Within r2SCAN meta-GGA, a Mn substitutional on Mo (4-fold site) in beta′-MoO3 (substituted fraction x = 1/8) is found to have a total magnetization of the cell of 1 μB and a maximum site-projected spin moment of 0.910 μB.

Sc substituting for Ti (site 2 of 2) in La4Ti3O12 (space group R-3) (1 in 6) was studied in r2SCAN meta-GGA, where its total magnetization of the cell equals 0.998 μB and its maximum site-projected spin moment equals 0.238 μB.

Within rVV10, neutral antisite Mo on the Se sublattice (site 1 of 2) in Mo2SSe2Te (space group P-6m2, No. 187) (36-site supercell) (remark: doubtful: the moment doesn't fit the electron count, so bands are partly filled on this k-mesh) is found to have a total magnetization of the cell of 1.134 μB and a maximum site-projected spin moment of 0.577 μB.

Cl substituting for O in Sr2TiCrO6 (space group Fm-3m) (1 in 24) was studied in HSEsol, where its total magnetization of the cell equals 9 μB and its maximum site-projected spin moment equals 2.356 μB.

A Mg substitutional on Li in layered LiRhO2 (substituted fraction x = 1/13) was studied in WC (remark: doubtful: the moment doesn't fit the electron count, so bands are partly filled on this k-mesh), where its total magnetization of the cell equals 0.719 μB and its maximum site-projected spin moment equals 0.059 μB.

A neutral Sr vacancy (5-fold site) in Sr5Sn3 (space group Fmmm, No. 69) (32-site supercell) was studied in DFT (PBEsol) (remark: doubtful: the moment doesn't fit the electron count, so bands are partly filled on this k-mesh), where its total magnetization of the cell equals 1.276 μB and its maximum site-projected spin moment equals 0.125 μB.

An Au substitutional on Al in 413 MAX phase Ti4AlN3 (Au doping level: 25%) was studied in DFT (PBEsol) (remark: doubtful), where its total magnetization of the cell equals 0.363 μB and its maximum site-projected spin moment equals 0.043 μB.

A Cu substitutional on Pd (site 3 of 5) in MnPd14Au (space group P4/mmm, No. 123) (substituted fraction x = 1/28) was studied in r2SCAN meta-GGA (remark: doubtful), where its total magnetization of the cell equals 16.75 μB.

A Li substitutional on Ga in InGaZnO4 (space group R3m, No. 160) (substituted fraction x = 1/7) was studied in r²SCAN+rVV10, where its total magnetization of the cell equals 2 μB and its maximum site-projected spin moment equals 0.250 μB.

Within r2SCAN meta-GGA, a neutral N vacancy (site 1 of 4) in Al2B5N7 (space group Cm, No. 8) (70-site supercell) is found to have a total magnetization of the cell of 1 μB and a maximum site-projected spin moment of 0.125 μB.

Within DFT (PBEsol), a Hg substitutional on Ga in LiGaI4 (space group I-4, No. 82) (substituted fraction x = 1/5) is found to have a total magnetization of the cell of 0.929 μB and a maximum site-projected spin moment of 0.101 μB.

A N substitutional on O in perovskite SrFeO3 (substituted fraction x = 1/24) was studied in HSE06 hybrid DFT, where its total magnetization of the cell equals 32.09 μB and its maximum site-projected spin moment equals 3.611 μB.

A neutral Au vacancy in KAuSe2 (space group P4/mbm) (32-atom cell) was studied in DFT (PBEsol) (remark: doubtful), where its total magnetization of the cell equals 0.322 μB and its maximum site-projected spin moment equals 0.027 μB.

Within PBEsol+D3(BJ), a neutral Zn vacancy (site 4 of 4) in Zn4S3Te (space group R3m, No. 160) (32-site supercell) (remark: doubtful) is found to have a total magnetization of the cell of 0.221 μB and a maximum site-projected spin moment of 0.051 μB.

Within DFT (PBEsol), a neutral Ge vacancy in Mn2CuGe (space group P4/mmm, No. 123) (32-site supercell) (remark: doubtful) is found to have a total magnetization of the cell of 42.12 μB.

Within DFT (PBEsol), a neutral H interstitial defect in Ba2VPO7 (space group Cm, No. 8) (33-site supercell) is found to have a total magnetization of the cell of 1 μB and a maximum site-projected spin moment of 0.667 μB.

Within r2SCAN meta-GGA, a Si substitutional on Sb (8-fold site) in RbSb (space group P2_1/c, No. 14) (substituted fraction x = 1/16) is found to have a total magnetization of the cell of 1 μB and a maximum site-projected spin moment of 0.290 μB.

Within optB88-vdW, a neutral Sn vacancy in BaCaSn2O6 (space group Pmn21) (40-atom cell) is found to have a total magnetization of the cell of 4 μB and a maximum site-projected spin moment of 0.599 μB.

Within DFT (PBEsol), a P substitutional on O (next to 4 In) in In3AlO6 (space group P-6m2, No. 187) (substituted fraction x = 1/18) is found to have a total magnetization of the cell of 1 μB and a maximum site-projected spin moment of 0.455 μB.

Within r²SCAN+rVV10, a Mg substitutional on In (site 2 of 2) in ScIn2N3 (space group Cc, No. 9) (substituted fraction x = 1/12) (remark: doubtful) is found to have a total magnetization of the cell of 0.251 μB and a maximum site-projected spin moment of 0.075 μB.

Within DFT (PBEsol), a Mn substitutional on Ru in RuAl2 (space group Fddd, No. 70) (Mn doping level: 12.5%) is found to have a total magnetization of the cell of 0.926 μB and a maximum site-projected spin moment of 1.102 μB.

Ga substituting for Mg in MgO (space group Fm-3m) (12.5% Ga) was studied in MS-PBEl (remark: doubtful), where its total magnetization of the cell equals 0.453 μB and its maximum site-projected spin moment equals 0.193 μB.

Within DFT (PBEsol), a neutral O vacancy (site 2 of 4) in VTaO4 (space group C2/m, No. 12) (36-site supercell) (remark: doubtful: it relaxed to a cell whose proportions differ from the given one's by over 8%) is found to have a total magnetization of the cell of 14 μB and a maximum site-projected spin moment of 1.774 μB.

Within DFT (PBEsol), a Hg substitutional on In in Ba2InSbO6 (space group Fm-3m, No. 225) (substituted fraction x = 1/4) (remark: doubtful) is found to have a total magnetization of the cell of 0.407 μB and a maximum site-projected spin moment of 0.056 μB.

Within r2SCAN meta-GGA, Mo substituting for Ta in NaBi2TaO6 (space group R3) (1 in 4) is found to have a total magnetization of the cell of 1 μB.

Within mBJ, a C substitutional on N in Y4AlSiNO8 (space group P2_1/c, No. 14) (substituted fraction x = 1/4) is found to have a total magnetization of the cell of 1 μB and a maximum site-projected spin moment of 0.370 μB.

Neutral antisite Rh on the Mg sublattice in MgZrRhAl (space group F-43m, No. 216) (32-site supercell) was studied in r²SCAN+D3(BJ)-ATM, where its total magnetization of the cell equals 1 μB and its maximum site-projected spin moment equals 0.448 μB.

Within DFT (PBEsol), a Hf substitutional on La in BaLa2RuO6 (space group R-3, No. 148) (substituted fraction x = 1/8) is found to have a total magnetization of the cell of 7 μB and a maximum site-projected spin moment of 1.113 μB.

Within r2SCAN meta-GGA, a neutral Mn vacancy in AgMnO2 (space group C2/m) (36-atom cell) (remark: not the ground state) is found to have a total magnetization of the cell of 29 μB and a maximum site-projected spin moment of 3.501 μB.

Within DFT (PBEsol), Cs3Ca3SeI8 (space group Cm, No. 8) (long dopant–dopant distance) is found to have a total magnetization of the cell of 2 μB and a maximum site-projected spin moment of 0.657 μB.

A Ru substitutional on Zn in wurtzite ZnS (substituted fraction x = 1/18) was studied in DFT (PBEsol) (remark: doubtful: a missing or small moment may come from starting with too little spin, or none), where its total magnetization of the cell equals 2 μB and its maximum site-projected spin moment equals 1.071 μB.

A neutral Ge vacancy (next to 1 C) in SnGe2C (space group P-6m2, No. 187) (32-site supercell) was studied in DFT (PBEsol) (remark: doubtful), where its total magnetization of the cell equals 0.188 μB and its maximum site-projected spin moment equals 0.073 μB.